Calculated properties

LAK on r2SCAN geometries predicts that an O atom (bonded to 2 In and 2 Zn; 3.89 Å from the defect) at interstitial H (charge +1; as a hydroxyl; nearest metals Zn at 2.2 Å, In at 2.5 Å, In at 2.6 Å, Ga at 2.6 Å and In at 2.7 Å) in am-InGaZnO4 (remark: such values missed their lab check; a learned potential made the glass) has a quadrupole coupling C_Q of ¹⁷O of -1.58 MHz.
HSE06 on r2SCAN geometries predicts that an O atom (bonded to 2 In and 1 Zn at 1.90 to 2.08 Å) in amorphous phase of In-Ga-Zn-O with 3:1:2 cation stoichiometry (quenched sample no. 7, free of defects) (remark: such values missed their lab check; a learned potential made the glass) has a quadrupole coupling C_Q of ¹⁷O of 4.59 MHz.
HSE06 on r2SCAN geometries predicts that an O atom (bonded to 3 Ga; 2.70 Å from the defect) at an O vacancy (charge 0; the missing O was bonded to 3 Ga; nearest metals Ga at 1.4 Å, Ga at 1.6 Å, Ga at 2.1 Å, Ga at 3.0 Å and Ga at 3.4 Å) in am-Ga2O3 (remark: such values missed their lab check; a learned potential made the glass) has a quadrupole coupling C_Q of ¹⁷O of 4.18 MHz.
LAK on r2SCAN geometries gives an O atom (bonded to 1 In, 1 Ga and 2 Zn; 3.08 Å from the defect) at interstitial H (charge -1; as H on metal; nearest metals Zn at 1.7 Å, Ga at 1.7 Å, Zn at 2.8 Å, Zn at 2.9 Å and Ga at 3.1 Å) in amorphous phase of In-Ga-Zn-O with 5:1:3 cation stoichiometry (remark: such values missed their lab check; a learned potential made the glass; usually not the lowest form at this charge; includes a lasting rearrangement of the glass) a quadrupole coupling C_Q of ¹⁷O of 2.10 MHz.
HSE06 on r2SCAN geometries predicts that an O atom (bonded to 3 In and 1 Ga; 2.40 Å from the defect) at interstitial H (charge +1; as a hydroxyl; nearest metals Ga at 2.4 Å, In at 2.5 Å, Ga at 2.5 Å, In at 2.6 Å and In at 3.3 Å) in indium gallium oxide (amorphous, 3 In per 1 Ga) (remark: such values missed their lab check; a learned potential made the glass) has a quadrupole coupling C_Q of ¹⁷O of -0.81 MHz.
HSE06 on r2SCAN geometries gives an O atom (of a hydroxyl; neighbours Zn at 2.02 Å (which has 4 O), Zn at 2.09 Å (5 O), In at 2.17 Å (6 O); H at 0.996 Å; 1.0 Å from the defect) at interstitial H (charge +1; as a hydroxyl; nearest metals Zn at 2.4 Å, In at 2.6 Å, Zn at 2.6 Å, Ga at 2.7 Å and In at 2.8 Å) in amorphous phase of In-Ga-Zn-O with 2:1:1 cation stoichiometry (remark: such values missed their lab check; a learned potential made the glass; includes a lasting rearrangement of the glass) a quadrupole coupling C_Q of ¹⁷O of -3.72 MHz and a field-gradient asymmetry η of 0.43.
r²SCAN gives an O atom (bonded to 4 In at 2.12 to 2.32 Å) in am-In2O3 (quenched sample no. 2, free of defects) (remark: such values missed their lab check; a learned potential made the glass) a quadrupole coupling C_Q of ¹⁷O of -1.50 MHz and a field-gradient asymmetry η of 0.53.
LAK on r2SCAN geometries gives an O atom (bonded to 1 In and 2 Ga; 3.45 Å from the defect) at an O vacancy (charge 0; the missing O was bonded to 1 In, 1 Ga and 1 Zn; nearest metals Ga at 1.4 Å, Zn at 1.6 Å, In at 2.4 Å, Ga at 3.1 Å and In at 3.4 Å) in amorphous phase of In-Ga-Zn-O with 1:3:2 cation stoichiometry (remark: such values missed their lab check; a learned potential made the glass) a quadrupole coupling C_Q of ¹⁷O of -4.73 MHz.
r²SCAN predicts that an O atom (bonded to 1 Ga and 3 Zn; 3.55 Å from the defect) at interstitial H (charge -1; as H on metal; nearest metals Ga at 1.6 Å, Ga at 2.3 Å, Zn at 2.6 Å, Zn at 3.1 Å and Zn at 3.3 Å) in amorphous phase of In-Ga-Zn-O with 1:3:6 cation stoichiometry (remark: such values missed their lab check; a learned potential made the glass; usually not the lowest form at this charge) has a quadrupole coupling C_Q of ¹⁷O of 1.33 MHz and a field-gradient asymmetry η of 0.55.
HSE06 on r2SCAN geometries gives an O atom (bonded to 3 In and 1 Zn; 3.40 Å from the defect) at an O vacancy (charge +2; the missing O was bonded to 1 In, 1 Ga and 2 Zn; nearest metals Zn at 2.3 Å, Zn at 2.3 Å, Ga at 2.9 Å, Ga at 3.2 Å and In at 3.7 Å) in amorphous phase of In-Ga-Zn-O with 4:2:3 cation stoichiometry (remark: such values missed their lab check; a learned potential made the glass; includes a lasting rearrangement of the glass; the sign means little, as η is near 1) a quadrupole coupling C_Q of ¹⁷O of 2.61 MHz.
HSE06 on r2SCAN geometries gives an O atom (bonded to 2 Ga and 1 Zn; 3.81 Å from the defect) at interstitial H (charge -1; as a hydroxyl; nearest metals Zn at 2.3 Å, In at 2.5 Å, Zn at 2.5 Å, In at 2.6 Å and Ga at 2.7 Å) in amorphous phase of In-Ga-Zn-O with 2:1:2 cation stoichiometry (remark: such values missed their lab check; a learned potential made the glass; it may ionize in a larger cell; metals trap two of the electrons, and in HSE06 such forms are almost never as stable as charge +1; includes a lasting rearrangement of the glass) a quadrupole coupling C_Q of ¹⁷O of 4.48 MHz.
LAK on r2SCAN geometries gives an O atom (bonded to 1 In and 2 Zn; 3.05 Å from the defect) at an O vacancy (charge 0; the missing O was bonded to 1 In, 1 Ga and 2 Zn; nearest metals Ga at 1.7 Å, Zn at 1.7 Å, In at 1.8 Å, Zn at 2.3 Å and In at 3.4 Å) in amorphous In-Ga-Zn oxide (In:Ga:Zn = 1:1:2) (remark: such values missed their lab check; a learned potential made the glass) a quadrupole coupling C_Q of ¹⁷O of -2.98 MHz.
HSE06 on r2SCAN geometries predicts that an O atom (bonded to 1 In and 3 Ga; to 1 In and 2 Ga without the defect; 2.91 Å from the defect) at interstitial H (charge -1; as a hydroxyl; nearest metals Ga at 2.5 Å, Ga at 2.5 Å, Ga at 2.5 Å, In at 2.5 Å and Ga at 3.1 Å) in amorphous In-Ga oxide (In:Ga = 1:1) (remark: such values missed their lab check; a learned potential made the glass; metals trap two of the electrons, and in HSE06 such forms are almost never as stable as charge +1; includes a lasting rearrangement of the glass) has a quadrupole coupling C_Q of ¹⁷O of -2.12 MHz.